First-principles data

Formula & Symmetry & System & Functional & Remark & Result \\
\hline
MnAl & Pm-3m & Zn substituting for Al, 1 in 16 & r2SCAN+rVV10 & - & density of states within about 0.4 eV of the Fermi level 0.508 states/eV per atom; spin polarisation near the Fermi level -35.30 %; largest spin moment on one atom 3.388 μB \\
SrCu2Se2 & P-3m1 & (11-20) surface, 6.2 Å film & r²SCAN & - & surface energy 0.44 J/m2 \\
Mg5CuNi2O8 & P4/mmm, No. 123 & neutral O monovacancy (next to 2 Cu and 4 Mg), simulation box of 32 atoms & HSE06 & - & net spin moment of the cell 7.999 μB; largest spin moment on one atom 1.729 μB \\
TiAl & Pmma & (010) surface, 9.7 Å film & HSE06 & doubtful: it includes the strain energy of another functional's geometry & surface energy 1.66 J/m2 \\
Pd13Al9 & P-3m1, No. 164 & In dopant on an Al site (site 1 of 3), 1-in-18 replacement & HSE06 & - & density of states within about 0.4 eV of the Fermi level 0.237 states/eV per atom \\
ordered GeS0.5Se0.25Te0.25 & R3m, No. 160 & - & PET-OMat-S (machine-learned potential) & without LO-TO splitting & highest zone-center phonon 251 cm-1 \\
MnB & Cmcm & (100) surface, 4.4 Å film & HSE06 & - & density of states within about 0.2 eV of the Fermi level 0.268 states/eV per atom; spin polarisation near the Fermi level -15.34 %; largest spin moment on one atom 3.772 μB \\
CsRbOsO4 & I-4, No. 82 & (100) slab, slab thickness = 16.6 Å & PBEsol & - & electron affinity 3.44 eV \\
LaPt & Fm-3m, No. 225 & (110) slab, slab thickness = 12.6 Å & HSE06 & doubtful: it includes the strain energy of another functional's geometry & surface energy 1.00 J/m2 \\
nickel(II) perrhenate & P-3m1, No. 164 & - & LAK & doubtful: it includes the strain energy of another functional's geometry & formation energy -1.77 eV/atom \\
half-Heusler TiPtGe & F-43m, No. 216 & Sc dopant on a Pt site, 1-in-8 replacement & r²SCAN & - & net spin moment of the cell 3.001 μB; largest spin moment on one atom 0.612 μB \\
KInBr3 & R3, No. 146 & - & r2SCAN+D3(BJ) & - & formation energy -1.52 eV/atom \\
MgAg2TiS4 & I-4 & Br substituting for S, 1 in 16 & PBEsol+SOC & - & net spin moment of the cell 0.998 μB; largest spin moment on one atom 0.645 μB; largest orbital moment on one atom, in size 0.028 μB \\
Chevrel-phase Mo3S4 & - & vanadium dopant on a Mo site, 1-in-12 replacement & WC & doubtful: it includes the strain energy of another functional's geometry & substitution energy -0.49 eV \\
La2RhAs2 & P63/mmc & (11-20) surface, 6.4 Å film & PBEsol & - & density of states within about 0.2 eV of the Fermi level 0.896 states/eV per atom \\
HfGeO4 & P4/nbm & - & MACE-MPA-0 (machine-learned potential) & - & shear modulus (Hill average) 79.04 GPa; Young's modulus (Hill average) 212.7 GPa; highest zone-centre vibration of the computed cell 756.9 cm⁻¹; Poisson's ratio (Hill average) 0.346; longitudinal speed of sound in a polycrystal 6.322 km/s; transverse speed of sound in a polycrystal 3.071 km/s \\
Ca3SnSe4 & - & (110) slab, around 12 Å thick, {100} surface in the parent cubic setting, substitutional Zn on the outermost Ca sites & HISS & - & calculated smallest direct gap 1.191 eV \\
Zr2Cu & I4/mmm, No. 139 & (110) slab, slab thickness = 11.3 Å & r²SCAN & - & density of states within about 0.2 eV of the Fermi level 0.959 states/eV per atom \\
ordered Ba0.25Sr0.75S & Cmmm, No. 65 & Se dopant on a S site (next to 2 Ba and 4 Sr), 1-in-16 replacement & PBEsol & - & calculated widest gap near the Fermi level 2.142 eV; calculated gap between filled and empty levels 2.142 eV \\
IrCu7 & Fm-3m, No. 225 & neutral Ir monovacancy, Cu-rich limit, 32-atom supercell & SOGGA & doubtful: it includes the strain energy of another functional's geometry & formation energy 2.23 eV \\
Ti5Si4 & P41212 & - & HSE06 & - & density of states within about 0.4 eV of the Fermi level 0.443 states/eV per atom \\
Sn8GeSi7 & P-4 & In substituting for Sn (site 2 of 4), 1 in 16 & vdW-DF3-opt1 & doubtful: it includes the strain energy of another functional's geometry & substitution energy 0.25 eV \\
NiAlGe & F-43m, No. 216 & (110) slab, slab thickness = 3.9 Å & SG4 & doubtful & work function 4.60 eV \\
Hf3MoC2Si2 & P3m1, No. 156 & neutral C monovacancy (next to 6 Hf), simulation box of 32 atoms & r²SCAN & - & density of states within about 0.4 eV of the Fermi level 0.350 states/eV per atom \\